DFT results

| crystal | space group | case | theory | remark | result |
|---|---|---|---|---|---|
| Sr3ZnRhO6 | R-3c | (11-20) surface, ending in 2 Sr over 2 O | r2SCAN | - | vertical relaxation of surface strontium (negative towards the centre of the slab) -0.21 Å |
| KPa(AsO4)2 | P-3m1, no. 164 | O vacancy, 2d (1/3, 2/3, z) with z = 0.01 | r2SCAN with HSE06 band edges | further charges may be stable; The perfect crystal gains by a distortion that a defect or a carrier set off in another calculation, so it is probably unstable at 0 K, and these numbers are for the undistorted form; Its formation energy is below zero at every Fermi level, so either the crystal takes up this defect in bulk, or a competing phase that would limit it isn't listed | ZPL energy for electron capture by the +1 charge state 3.41 eV; relaxation energy for electron capture in charge state +1 1.29 eV; mean phonon energy of the q → q − 1 electron-capture transition with q = +1 79 meV; lower-bound estimate of the Huang–Rhys parameter S for electron trapping in charge state +1 16.3; classical energy barrier to non-radiative electron capture by the defect in charge state +1 0.88 eV; PL band maximum ħω_max for radiative capture of a CBM electron in charge state +1 2.12 eV |
| SrCu2O2 | I4_1/amd, no. 141 | neutral Sr vacancy, Sr-rich regime | r2SCAN | - | defect formation enthalpy ΔHf 5.5 eV |
| monoclinic ZrO2 | P21/c | C on O's site next to Ti on Zr's site | PBE0 | some electrons of C_O–Ti_Zr(-3) may be the host's own | pair binding energy (positive = bound) for C_O′′ + Ti_Zr′ ⇌ (C_O–Ti_Zr)′′′ -0.51 eV |
| ZnC6H2O4N2·2H2O | P-1, no. 2 | H vacancy, 2i Wyckoff site with reduced coordinates (0.2, 0.75, 0.64) | r2SCAN+rVV10 with HSE06 band edges | further charges may be stable | transition level ε(0/+1) measured from the VBM 0.82 eV; transition level ε(0/+1) measured down from the CBM 2.78 eV; transition level ε(-1/0) measured from the VBM 3.55 eV; transition level ε(-1/0) measured down from the CBM 0.05 eV |
| BiAl2Se4 | P4/nnc, no. 126 | F on the Se site | r2SCAN+rVV10 with HSE06 band edges | further charges may be stable | transition level ε(-1/+1) measured from the VBM 2.00 eV; transition level ε(-1/+1) measured down from the CBM 1.02 eV |
| Au0.746Pd0.254 | Fm-3m, no. 225 | random-alloy phase | r2SCAN | - | mean nearest-neighbour Pd–Pd distance 2.87 Å; average first-neighbour Pd–Au interatomic distance 2.86 Å; mean nearest-neighbour Au–Au distance 2.89 Å |
| Ta4AlC3 | P6_3/mmc, no. 194 | isolated Co solute atom | r2SCAN | it replaces Al | solution energy at the solubility limit 1.54 eV; volume change -2.0 Å³ per solute atom; magnetic moment m of the solute 1.9 μB |